Task: estimate the DFT (PBEsol) result for a (1 1 0)-oriented MgLa₃Al₂ surface [P4/mmm, #123] (t_film = 5.3 Å).
Answer: surface energy γ 0.90 J/m2

Q: What does PET-OMat-S (machine-learned potential) give for a (10-11)-oriented CoCu surface [R-3m, #166] (t_film = 6.4 Å)?
A: The surface energy γ is 1.94 J/m2.

Q: What does PET-OMat-S (machine-learned potential) give for a (1 1 0)-oriented TaW₂Mo surface [P4mm, #99] (t_film = 9.0 Å)?
A: The surface energy γ is 2.98 J/m2.

Task: estimate the DFT (PBEsol) result for a (1 1 0)-oriented W₂Mo₁₃ surface [P-1, #2] (t_film = 8.4 Å) (remark: doubtful: a label or description may not fit the structure that was computed).
Answer: surface energy γ 3.58 J/m2

Task: estimate the r2SCAN meta-GGA result for a (10-10)-oriented YNi₂CuGa₄ surface [R-3m, #166] (t_film = 3.5 Å) (remark: doubtful: the cells may differ in a second way, such as a distortion that only some of them made, so their differences needn't come from the stated change).
Answer: surface energy γ 1.49 J/m2

Task: estimate the HSE06 hybrid DFT result for the (10-10) surface of Hf6Sn2Ge [P-62m] (13.1 Å film) (remark: doubtful: it includes the strain energy of another functional's geometry).
Answer: surface energy γ 1.98 J/m2

Q: What does r2SCAN+SOC give for the (100) surface of Hg3STe2 [Cmc21] (13.4 Å film) (remark: doubtful: it includes the strain energy of another functional's geometry)?
A: The surface energy γ is 0.12 J/m2.

Q: What does HSE06 hybrid DFT give for a (1 0 0)-oriented Pt₅Cu₂Ga surface [Pbam, #55] (t_film = 5.4 Å) (remark: doubtful: it includes the strain energy of another functional's geometry)?
A: The surface energy γ is 1.94 J/m2.

Q: What does DFT (PBEsol) give for a (11-20)-oriented RhNiSi₄ surface [R-3m, #166] (t_film = 5.8 Å)?
A: The surface energy γ is 1.55 J/m2.

Q: What does r2SCAN+rVV10 give for the (11-20) surface of ZrNiGe [P63mc] (6.1 Å film)?
A: The surface energy γ is 2.51 J/m2.

Task: estimate the r2SCAN meta-GGA result for a (11-20)-oriented TiCrAlC surface [P-6m2, #187] (t_film = 7.3 Å) (remark: doubtful).
Answer: surface energy γ 2.18 J/m2

Task: estimate the DFT (PBEsol) result for a (0 0 1)-oriented AuZn surface [P2₁3, #198] (t_film = 10.0 Å).
Answer: surface energy γ 0.98 J/m2

Q: What does DFT (PBEsol) give for a (0 0 1)-oriented Ag₂SbF₈ surface [C2/m, #12] (t_film = 8.8 Å)?
A: The surface energy γ is 0.14 J/m2.

Task: estimate the HSE06 hybrid DFT result for a (1 1 0)-oriented Ta₈Cr surface [I4/mmm, #139] (t_film = 13.8 Å) (remark: doubtful: it includes the strain energy of another functional's geometry).
Answer: surface energy γ 2.55 J/m2

Q: What does DFT-LDA give for a (0 1 0)-oriented Mg₅CdS₆ surface [C2/m, #12] (t_film = 16.6 Å) (remark: doubtful: it includes the strain energy of another functional's geometry)?
A: The surface energy γ is 1.08 J/m2.

Q: What does DFT-LDA give for a (1 0 0)-oriented Ba₃Al₄ surface [Immm, #71] (t_film = 11.4 Å) (remark: doubtful: it includes the strain energy of another functional's geometry)?
A: The surface energy γ is 0.85 J/m2.

Q: What does DFT (PBEsol) give for a (1 1 0)-oriented Zr₄AuIn₃ surface [P4/mmm, #123] (t_film = 8.8 Å)?
A: The surface energy γ is 1.48 J/m2.

Task: estimate the r2SCAN meta-GGA result for a (0 1 0)-oriented PdAuAg₄ surface [C2/m, #12] (t_film = 8.1 Å).
Answer: surface energy γ 1.13 J/m2

Task: estimate the r2SCAN meta-GGA result for a (0 1 0)-oriented copper germanium selenide surface [Cmc2₁, #36] (t_film = 10.1 Å).
Answer: surface energy γ 0.30 J/m2

Task: estimate the r2SCAN meta-GGA result for a (1 1 0)-oriented La₈AgCu₂ surface [C2/m, #12] (t_film = 14.9 Å).
Answer: surface energy γ 0.89 J/m2

Task: estimate the r2SCAN meta-GGA result for a (1 0 0)-oriented BaAu₃Ge surface [I4mm, #107] (t_film = 7.1 Å).
Answer: surface energy γ 0.68 J/m2

Task: estimate the HSE06 hybrid DFT result for a (0 0 1)-oriented Ca₂Pd₆Ga surface [C2/m, #12] (t_film = 17.6 Å) (remark: doubtful: it includes the strain energy of another functional's geometry).
Answer: surface energy γ 0.86 J/m2

Task: estimate the r2SCAN meta-GGA result for the (11-20) surface of Ti2InN [P63/mmc] (6.1 Å film).
Answer: surface energy γ 1.86 J/m2

Q: What does r2SCAN+rVV10 give for a (1 0 1)-oriented YScSn surface [P4/nmm, #129] (t_film = 7.7 Å) (remark: doubtful: it includes the strain energy of another functional's geometry)?
A: The surface energy γ is 1.59 J/m2.

Q: What does r2SCAN+D4 give for a (10-10)-oriented Na₃Sr₃Sb₂Bi surface [P-62m, #189] (t_film = 14.2 Å)?
A: The surface energy γ is 0.70 J/m2.

Q: What does PET-OMAD-S (machine-learned potential) give for the (110) surface of Ag3Al7 [C2/m] (11.5 Å film)?
A: The surface energy γ is 1.00 J/m2.

Task: estimate the r2SCAN meta-GGA result for the (110) surface of In3As2Sb [Cmc21] (4.3 Å film).
Answer: surface energy γ 0.40 J/m2

Task: estimate the PET-OMat-S (machine-learned potential) result for a (1 1 0)-oriented WPt₅Cu₄ surface [P4/mmm, #123] (t_film = 7.8 Å).
Answer: surface energy γ 1.95 J/m2

Task: estimate the r2SCAN meta-GGA result for the (110) surface of Cs2TcBr6 [Fm-3m] (7.4 Å film).
Answer: surface energy γ 0.12 J/m2

Q: What does vdW-DF3-opt2 give for a (0 0 1)-oriented Cu₂HfS₂Se surface [C2/m, #12] (t_film = 13.3 Å) (remark: doubtful: it includes the strain energy of another functional's geometry)?
A: The surface energy γ is 0.53 J/m2.

Q: What does HSE12 give for a (1 1 0)-oriented Y₃CuZn₂ surface [P4/mmm, #123] (t_film = 9.8 Å) (remark: doubtful: it includes the strain energy of another functional's geometry)?
A: The surface energy γ is 1.15 J/m2.

Task: estimate the PET-OMat-S (machine-learned potential) result for the (001) surface of RbMnO4 [Pnma] (3.8 Å film).
Answer: surface energy γ 0.09 J/m2